{"compound": "rhombohedral Se3 Sr4", "space_group": "R-3m", "method": "DFT (PBEsol)", "density of states within about 0.2 eV of the Fermi energy [states/eV per atom]": 0.291, "modulus of rigidity (Hill average) [GPa]": 17.98, "modulus of elasticity (Hill average) [GPa]": 45.81, "elastic stiffness constant C11 [GPa]": 59.53, "elastic stiffness constant C12 [GPa]": 21.29, "elastic stiffness constant C13 [GPa]": 20.23}
{"compound": "Pb4Zn4Se7Te", "space_group": "P3m1", "method": "MS-PBEl", "calculated minimum direct band gap [eV]": 0.747}
{"compound": "tetragonal Ga1 K1 Se2", "space_group": "I-42d", "system": "lattice fixed to that of KInSe2", "method": "MS2", "direction-averaged hole mass mh (harmonic mean) [mₑ]": 0.776}
{"compound": "monoclinic Nb1 Ta1 Ti10", "space_group": "C2/m", "method": "DFT (PBEsol)", "calculated Eg [eV]": 0.0}